{"compound": "In-Ga-Zn oxide (amorphous, 2:1:3 metal atomic ratio)", "system": "O atom (bonded to 1 In and 3 Zn; 3.48 Å from the defect) at interstitial H (charge +1; as a hydroxyl; nearest metals Zn at 2.2 Å, Zn at 2.4 Å, Zn at 2.4 Å, Zn at 2.5 Å and Zn at 3.2 Å)", "method": "DFT-r2SCAN", "remark": "such values missed their lab check; a learned potential made the glass; includes a lasting rearrangement of the glass", "nuclear quadrupole coupling constant C_Q of ¹⁷O [MHz]": -3.25, "η_Q": 0.83}
{"compound": "amorphous indium zinc oxide with an atomic In:Zn ratio of 1:2", "system": "O atom (bonded to 1 In and 3 Zn; 3.13 Å from the defect) at interstitial H (charge -1; as H on metal; nearest metals Zn at 1.9 Å, In at 1.9 Å, Zn at 1.9 Å, Zn at 3.2 Å and Zn at 3.2 Å)", "method": "HSE06 on r²SCAN geometries", "remark": "such values missed their lab check; a learned potential made the glass; usually not the lowest form at this charge; includes a lasting rearrangement of the glass; the sign means little, as η is near 1", "nuclear quadrupole coupling constant C_Q of ¹⁷O [MHz]": -2.86}
{"compound": "amorphous gallium zinc oxide with an atomic Ga:Zn ratio of 1:1", "system": "O atom (bonded to 2 Ga and 1 Zn at 1.81 to 1.93 Å), defect-free quenched configuration #5", "method": "LAK on r²SCAN geometries", "remark": "such values missed their lab check; a learned potential made the glass", "nuclear quadrupole coupling constant C_Q of ¹⁷O [MHz]": 5.20}
{"compound": "In-Ga-Zn oxide (amorphous, 2:3:1 metal atomic ratio)", "system": "O atom (bonded to 2 In and 1 Ga at 1.88 to 2.14 Å), defect-free quenched configuration #5", "method": "LAK on r²SCAN geometries", "remark": "such values missed their lab check; a learned potential made the glass", "nuclear quadrupole coupling constant C_Q of ¹⁷O [MHz]": 4.85}
{"compound": "amorphous indium zinc oxide with an atomic In:Zn ratio of 2:1", "system": "O atom (bonded to 2 In and 1 Zn; 3.69 Å from the defect) at an O vacancy (charge 0; the missing O was bonded to 3 In; nearest metals In at 1.6 Å, In at 2.0 Å, In at 2.1 Å, Zn at 3.6 Å and Zn at 3.6 Å)", "method": "LAK on r²SCAN geometries", "remark": "such values missed their lab check; a learned potential made the glass", "nuclear quadrupole coupling constant C_Q of ¹⁷O [MHz]": 2.78}
{"compound": "a-InGaZnO₄", "system": "O atom (bonded to 1 In and 2 Ga; 3.19 Å from the defect) at interstitial H (charge -1; as a hydroxyl; nearest metals Ga at 2.6 Å, Ga at 2.7 Å, In at 2.9 Å, Ga at 3.0 Å and Ga at 3.4 Å)", "method": "LAK on r²SCAN geometries", "remark": "such values missed their lab check; a learned potential made the glass; metals trap two of the electrons, and in HSE06 such forms are almost never as stable as charge +1; includes a lasting rearrangement of the glass", "nuclear quadrupole coupling constant C_Q of ¹⁷O [MHz]": 4.01}
{"compound": "amorphous indium gallium oxide with an atomic In:Ga ratio of 2:1", "system": "O atom (bonded to 3 In and 1 Ga at 1.89 to 2.65 Å), defect-free quenched configuration #8", "method": "r²SCAN with semicore states", "remark": "such values missed their lab check; a learned potential made the glass", "nuclear quadrupole coupling constant C_Q of ¹⁷O [MHz]": 4.65}
{"compound": "In-Ga-Zn oxide (amorphous, 3:1:1 metal atomic ratio)", "system": "O atom (bonded to 1 In and 3 Ga; 3.55 Å from the defect) at an O vacancy holding two H (charge +2; as one H on metal and a hydroxyl; the missing O was bonded to 2 In and 1 Ga; nearest metals Ga at 1.7 Å, In at 2.3 Å, In at 2.9 Å, In at 3.3 Å and Zn at 3.4 Å)", "method": "HSE06 on r²SCAN geometries", "remark": "such values missed their lab check; a learned potential made the glass; includes a lasting rearrangement of the glass", "nuclear quadrupole coupling constant C_Q of ¹⁷O [MHz]": -2.84}